DFT results

According to GGA-PBE, cubic Rb2SiF6 (No. 225) (+0.5% uniaxial strain along [001]) has a density ρ of 3.219 g/cm3, an avg. NN distance r_NN of 2.022 Å, a minimum first-shell coordination distance d_min of Rb of 3.083 Å, a distance from Rb to its farthest first-shell neighbor of 3.091 Å and an average strain perpendicular to the loading direction of -0.150 %. Experiment gives unstrained Rb2SiF6 (Fm-3m) a density of 3.33 g/cm³.
According to GGA-PBE, tetragonal HfPbBa2O6 (No. 123) has a density ρ of 8.075 g/cm3, an avg. NN distance r_NN of 2.286 Å, a lattice parameter along the a axis of 6.032 Å, a lattice constant c of 4.275 Å and an average distance from the Hf site to its 5 nearest neighbors of 2.095 Å.
At the PBE+D3(BJ) level, trigonal GaAuSeTe (No. 156) shows a density ρ of 7.115 g/cm3, an avg. NN distance r_NN of 2.543 Å, a lattice parameter along the a axis of 4.097 Å, a lattice constant c of 15.20 Å and an average distance from the Au site to its 4 nearest neighbors of 2.592 Å.
According to GGA-PBEsol, cubic BN (No. 225) has a density ρ of 3.899 g/cm3, an avg. NN distance r_NN of 1.742 Å, a lattice parameter along the a axis of 3.484 Å and a closest interatomic contact involving boron of 1.742 Å. Experiment gives BN (phase not stated) a density of 2.27 g/cm³ (theoretical full density, non-cubic form).
At the GGA-PBEsol level, tetragonal Mo3Sn2Ge5 (No. 119) shows a density ρ of 6.420 g/cm3, an avg. NN distance r_NN of 2.513 Å, a lattice parameter along the a axis of 4.712 Å, a lattice constant c of 20.70 Å and an average distance from the Mo site to its 4 nearest neighbors of 2.467 Å.
At the r²SCAN level, BaHg2PAs (P4mm) shows a density ρ of 7.030 g/cm3, an avg. NN distance r_NN of 2.803 Å, a lattice parameter along the a axis of 4.549 Å, a lattice constant c of 7.355 Å and an average distance from the Hg site to its 4 nearest neighbors of 2.802 Å.
According to r²SCAN, Y4AlGaN6 (Cm) has a density ρ of 4.840 g/cm3, an avg. NN distance r_NN of 2.059 Å, a lattice parameter along the a axis of 12.59 Å, a cell length b of 3.599 Å, a lattice constant c of 8.261 Å and an angle β between the conventional lattice vectors a and c of 100.4 deg.
According to GGA-PBEsol, orthorhombic AlNi3 (No. 59) has a density ρ of 7.702 g/cm3, an avg. NN distance r_NN of 2.458 Å, a lattice parameter along the a axis of 4.041 Å, a cell length b of 5.069 Å, a lattice constant c of 4.275 Å and an average distance from the Ni site to its 12 nearest neighbors of 2.492 Å. In experiments on AlNi3 (Pm-3m), the density is 7.5 g/cm³.
According to rev-vdW-DF2, LuSBr (Pmmn) has a density ρ of 5.775 g/cm3, an avg. NN distance r_NN of 2.683 Å, a lattice parameter along the a axis of 3.923 Å, a cell length b of 5.257 Å, a lattice constant c of 8.000 Å and an average distance from the Lu site to its 6 nearest neighbors of 2.691 Å. Experimentally, it has a density of 5.67 g/cm³ (FeOCl type, X-ray density).
According to PBE+D3(BJ), trigonal SnTaSe4 (No. 164) has a density ρ of 7.508 g/cm3, an avg. NN distance r_NN of 2.675 Å, a lattice parameter along the a axis of 3.586 Å, a lattice constant c of 24.46 Å and an average distance from the Sn site to its 6 nearest neighbors of 2.727 Å.
According to GGA-PBEsol, orthorhombic Sn2NF4Br (No. 47) has a density ρ of 3.997 g/cm3, an avg. NN distance r_NN of 2.146 Å, a lattice parameter along the a axis of 4.022 Å, a cell length b of 4.971 Å, a lattice constant c of 8.465 Å and an average distance from the Br site to its 2 nearest neighbors of 2.486 Å.
At the GGA-PBE level, monoclinic Ag5In3O4 (No. 12) shows a density ρ of 6.439 g/cm3, an avg. NN distance r_NN of 2.139 Å, a lattice parameter along the a axis of 11.71 Å, a cell length b of 7.577 Å, a lattice constant c of 6.421 Å and an angle β between the conventional lattice vectors a and c of 120.9 deg.
At the GGA-PBE level, rhombohedral ordered Sc0.375In0.125Al0.5N (No. 166) shows a density ρ of 4.791 g/cm3, an avg. NN distance r_NN of 2.122 Å, a lattice parameter along the a axis of 6.123 Å, a lattice constant c of 15.04 Å and an average distance from the In site to its 6 nearest neighbors of 2.265 Å.
At the GGA-PBE level, rhombohedral H2HfMoO6 (No. 148) shows a density ρ of 6.745 g/cm3, an avg. NN distance r_NN of 1.571 Å, a lattice parameter along the a axis of 4.685 Å, a lattice constant c of 14.47 Å and an average distance from the Mo site to its 6 nearest neighbors of 1.933 Å.
According to GGA-PBEsol, TiZrC2 (P63mc) has a density ρ of 5.265 g/cm3, an avg. NN distance r_NN of 2.055 Å, a lattice parameter along the a axis of 3.667 Å, a lattice constant c of 8.836 Å and an average distance from the Zr site to its 4 nearest neighbors of 2.208 Å.
According to GGA-PBE, cubic ordered Ga0.5Al0.5N (No. 216) has a density ρ of 4.622 g/cm3, an avg. NN distance r_NN of 1.921 Å and a lattice parameter along the a axis of 8.950 Å.
At the GGA-PBEsol level, LiInS2 (P3m1) shows a density ρ of 3.431 g/cm3, an avg. NN distance r_NN of 2.400 Å, a lattice parameter along the a axis of 3.981 Å, a lattice constant c of 6.555 Å and an average distance from the In site to its 4 nearest neighbors of 2.499 Å. Experiment gives LiInS2 (Pna21) a density of 3.44 g/cm³ (single crystal, annealed, rose-coloured).
According to DFT-LDA, tetragonal Al2ScLaO6 (No. 123) has a density ρ of 5.666 g/cm3, an avg. NN distance r_NN of 1.962 Å, a lattice parameter along the a axis of 3.660 Å, a lattice constant c of 7.302 Å and an average distance from the Sc site to its 12 nearest neighbors of 2.546 Å.
According to GGA-PBEsol, tetragonal Zr2HfGeO8 (No. 115) has a density ρ of 7.194 g/cm3, an avg. NN distance r_NN of 2.008 Å, a lattice parameter along the a axis of 3.513 Å, a lattice constant c of 10.51 Å and an average distance from the Ge site to its 4 nearest neighbors of 1.965 Å.
At the GGA-PBE level, pyrite-type TiO2 (No. 205) shows a density ρ of 4.520 g/cm3, an avg. NN distance r_NN of 2.000 Å, a lattice parameter along the a axis of 4.896 Å and an average distance from the Ti site to its 6 nearest neighbors of 2.000 Å. Measurements on TiO2 (rutile, P42/mnm) find a density of 4.2 g/cm³ (293 K).
According to GGA-PBEsol, tetragonal TaMoN2 (No. 123) has a density ρ of 12.39 g/cm3, an avg. NN distance r_NN of 2.166 Å, a lattice parameter along the a axis of 3.071 Å, a lattice constant c of 4.333 Å and an average distance from the Ta site to its 6 nearest neighbors of 2.170 Å.
According to DFT-LDA, orthorhombic AuAgS (No. 63) has a density ρ of 9.874 g/cm3, an avg. NN distance r_NN of 2.382 Å, a lattice parameter along the a axis of 4.458 Å, a cell length b of 6.997 Å, a lattice constant c of 7.266 Å and an average distance from the Au site to its 3 nearest neighbors of 2.478 Å. Experimentally, AuAgS (petrovskaite) has a density of 9.44 g/cm³ (X-ray density).
At the GGA-PBE level, Zr2CSn MAX phase (No. 194) shows a density ρ of 7.159 g/cm3, an avg. NN distance r_NN of 2.515 Å, a lattice parameter along the a axis of 3.380 Å, a lattice constant c of 14.68 Å and an average distance from the Zr site to its 3 nearest neighbors of 2.315 Å. When Zr2CSn (P63/mmc) is measured, the density is 7.2 g/cm³ (theoretical density from lattice parameters) and a = 3.358, c = 14.57 Å (211 MAX phase).
At the GGA-PBEsol level, orthorhombic Bi2O3 (No. 43) shows a density ρ of 9.407 g/cm3, an avg. NN distance r_NN of 2.203 Å, a lattice parameter along the a axis of 10.81 Å, a cell length b of 17.03 Å, a lattice constant c of 3.574 Å and an average distance from the Bi site to its 4 nearest neighbors of 2.304 Å. In the lab, Bi2O3 (α (bismite), P21/c) shows a density of 9.371 g/cm³ (298 K, X-ray density).
According to r²SCAN, tetragonal V4HfN5 (No. 87) has a density ρ of 7.981 g/cm3, an avg. NN distance r_NN of 1.988 Å, a lattice parameter along the a axis of 6.740 Å, a lattice constant c of 4.142 Å and an average distance from the V site to its 6 nearest neighbors of 2.118 Å.
At the GGA-PBEsol level, Ru4Ni4Ge3Si5 (Pm) shows a density ρ of 7.939 g/cm3, an avg. NN distance r_NN of 2.355 Å, a lattice parameter along the a axis of 6.155 Å, a cell length b of 3.017 Å, a lattice constant c of 11.23 Å and an angle β between the conventional lattice vectors a and c of 90.14 deg.
At the GGA-PBEsol level, AuAlZr2O6 (Pmm2) shows a density ρ of 5.999 g/cm3, an avg. NN distance r_NN of 1.905 Å, a lattice parameter along the a axis of 3.772 Å, a cell length b of 9.315 Å, a lattice constant c of 3.958 Å and an average distance from the Al site to its 6 nearest neighbors of 2.270 Å.
At the GGA-PBE level, hexagonal WSi2 (No. 181) shows a density ρ of 9.757 g/cm3, an avg. NN distance r_NN of 2.579 Å, a lattice parameter along the a axis of 4.614 Å, a lattice constant c of 6.646 Å and an average distance from the Si site to its 10 nearest neighbors of 2.631 Å. In experiments on WSi2 (P6422), the density is 10.12 g/cm³ (CrSi2 type (C40), X-ray density) and a = 4.614, c = 6.414 Å (CrSi2 type, hexagonal, 300 K).
According to r²SCAN, hexagonal Al3Ta2C4 (No. 194) has a density ρ of 8.134 g/cm3, an avg. NN distance r_NN of 2.051 Å, a lattice parameter along the a axis of 3.281 Å, a lattice constant c of 21.50 Å and an average distance from the Ta site to its 6 nearest neighbors of 2.323 Å.
According to GGA-PBEsol, trigonal Cd6S5Se (No. 156) has a density ρ of 4.975 g/cm3, an avg. NN distance r_NN of 2.536 Å, a lattice parameter along the a axis of 4.159 Å, a lattice constant c of 20.36 Å and an average distance from the Cd site to its 4 nearest neighbors of 2.547 Å.
At the GGA-PBEsol level, monoclinic Ga6P4SbAs (No. 8) shows a density ρ of 4.703 g/cm3, an avg. NN distance r_NN of 2.382 Å, a lattice parameter along the a axis of 6.837 Å, a cell length b of 11.84 Å, a lattice constant c of 6.836 Å and an angle β between the conventional lattice vectors a and c of 109.5 deg.
According to GGA-PBE, orthorhombic TiSnBa2O6 (No. 38) has a density ρ of 6.349 g/cm3, an avg. NN distance r_NN of 2.140 Å, a lattice parameter along the a axis of 8.124 Å, a cell length b of 5.863 Å, a lattice constant c of 5.900 Å and an average distance from the Sn site to its 6 nearest neighbors of 2.088 Å.